| formula | space group | system | theory | remark | result |
|---|---|---|---|---|---|
| amorphous In-Ga-Zn oxide (In:Ga:Zn = 1:4:1) | - | H atom (neighbours Zn at 1.68 Å (which has 4 O), Ga at 1.73 Å (3 O); nearest O at 2.42 and 2.50 Å) at an O vacancy holding one H (charge -1; as H on metal; the missing O was bonded to 2 Ga and 1 Zn; nearest metals Ga at 1.5 Å, Ga at 1.5 Å, Zn at 2.1 Å, Zn at 3.5 Å and Zn at 3.6 Å) | LAK on r2SCAN geometries | such values missed their lab check, which had only other elements; a learned potential made the glass; metals trap two of the electrons, and in HSE06 such forms are almost never as stable as charge +1 | ²H quadrupole coupling constant C_Q 0.060 MHz; quadrupolar asymmetry 0.41 |
| the reaction CH3CH2OH* → CH2CH2OH* + H* on Ru(0001) precovered with 1.9 (MeCp) per nm² | - | 1.59 nm² cell | harmonic transition-state theory on RPBE//rev-vdW-DF2 | the reactant is unbound in this method, so this means little | log10 of the forward rate constant in s⁻¹ at 200 °C 1.3; log10 of the forward rate constant in s⁻¹ at 300 °C 3.2; log10 of the forward rate constant in s⁻¹ at 400 °C 4.5 |
| surface reaction of Cu(1-dimethylamino-2-propoxide)2*, Cu(dmap)2* → Cu(CH₃N(CH₃)CH₂C(CH₃)O)(dmap)* + H*, on Al-terminated θ-CuAl₂(001) with 5.5 C₂H₅ per nm² already adsorbed | - | 1.83 nm² cell, dmap: 1-dimethylamino-2-propoxide | harmonic transition-state theory on r2SCAN+rVV10//rev-vdW-DF2 | the same calculation in rev-vdW-DF2 missed its lab check on clean surfaces' barriers; the surface itself rearranges; the layer rearranges into a higher form than its reference, and a lower one may exist; an adsorbed state may be short-lived; it may split as it lands; may be too fast, as any rise to the separated fragments isn't counted | log10 of the forward rate constant in s⁻¹ at 200 °C -7.0; log10 of the forward rate constant in s⁻¹ at 300 °C -3.4; log10 of the forward rate constant in s⁻¹ at 400 °C -0.8 |
| B on Si's site with added H near the interface of pseudomorphic Si0.75Ge0.25 on Si(001) | - | 0.7 Å deep in Si, measured from interface 1 | r2SCAN | one site in one model; the passivant doesn't stay bonded at the defect; not checked against measurements | E_bind of H (isolated-atom reference, positive = stable against loss of the atom), same charge -1 with and without the atom 0.48 eV |
| TiSi2 | Cmcm | free-standing 1.36 nm diameter [100] nanowire, 36 atoms per repeat, as Ti12Si24 | RPBE on rescaled r2SCAN geometries | this method missed its lab check on elements' work functions | work function Φ 4.52 eV |
| bromine-doped CdTe (F-43m) with a dopant concentration of 9.0×10²⁰ atoms/cm³ (6.25% of the tellurium replaced) | - | neutral dopants in a periodic supercell, undoped r2SCAN+rVV10 lattice parameters | r2SCAN | the same calculation in HSE06 missed its lab check | change in optical m* on switching on spin-orbit coupling for the pristine host in the rigid-band approximation (RBA) at the same n-type carrier density 1 % |
| (Sr, Ti)-codoped w-AlN with Sr on 8.33% and Ti on 8.33% of cation sites | - | cell relaxed to zero stress, single Al₄₀Sr₄Ti₄N₄₈ SQS, lowest-energy polarization inversion path found with no imposed uniformity, 48 f.u. | HSE06 on r2SCAN+rVV10 geometries | not checked against measurements | polarization reversal barrier 71.2 meV per formula unit |
| reaction cyclo[CH(SiCl)CHCHCHCH]* → cyclo[CH(Si)CHCHCHCH]* + Cl* on Ni/Si-terminated NiSi(010) (axes b < a < c) | - | - | RPBE//rev-vdW-DF2 | not checked against measurements | reaction energy for separately adsorbed reactants and products 0.17 eV |
| Hf1 O4 Si1 | I4₁/amd, #141 | manganese atom occupying a hafnium lattice site (Mn_Hf), charge -1, spin 2, about C2v symmetry, nucleus: Mn with 6 O at 1.97 to 2.22 Å, part of the defect and with the most spin | r2SCAN on HSE06 geometries | - | net spin within the atom's Voronoi cell 3.796 electrons |
| InGaZnO₄ in the amorphous state | - | In atom (neighbours O at 2.10, 2.20, 2.23, 2.24 and 2.41 Å; H at 1.80 Å; nearest metal Zn at 3.09 Å; 1.8 Å from the defect) at an O vacancy with one H 3.4 Å away (charge -1; as H on metal; the missing O was bonded to 3 In and 1 Ga; the metals nearest to the vacant site are Ga at 1.5 Å, Zn at 1.9 Å, Ga at 2.2 Å, Zn at 3.2 Å and Ga at 3.3 Å) | r2SCAN | not checked against measurements; a learned potential made the glass; metals trap two of the electrons, and in HSE06 such forms are almost never as stable as charge +1; without the cell's charged background, about 0.2 eV higher per unit of positive charge; with the core hole its sign may differ | initial-state In 1s core-level binding energy shift relative to the In average in the defect-free film -0.07 eV; change in the atom's initial-state In 1s binding energy on introducing the defect 0.16 eV |
| As1 Ga1 | - | platinum at an interstitial site (Ptᵢ), neutral, defect concentration 1 × 10²⁰ cm⁻³ | r2SCAN + T-matrix and Boltzmann transport | this method missed its lab check; rough, as an atom is too loosely held to be harmonic | mode-averaged phonon-defect scattering rate at 0.5 THz with only the interatomic force constants (IFCs) perturbed 0.57 ns⁻¹; mode-averaged phonon-defect scattering rate at 1 THz with only the interatomic force constants (IFCs) perturbed 260 ns⁻¹; mode-averaged phonon-defect scattering rate at 1.5 THz with only the interatomic force constants (IFCs) perturbed 55 ns⁻¹; mode-averaged phonon-defect scattering rate at 2 THz with only the interatomic force constants (IFCs) perturbed 70 ns⁻¹; mode-averaged phonon-defect scattering rate at 3 THz with only the interatomic force constants (IFCs) perturbed 92 ns⁻¹; mode-averaged phonon-defect scattering rate at 4 THz with only the interatomic force constants (IFCs) perturbed 41 ns⁻¹ |
| SrF₂(111) | - | reaction Sr(CO)* + 2 F* → Sr vacancy + SrF2(CO)(g) at a top Sr atom (originally bonded to 7 F), surface unit cell of 1.29 nm² | ωB97M-V//r2SCAN+rVV10 | not checked against measurements | etch product desorption energy 6.81 eV |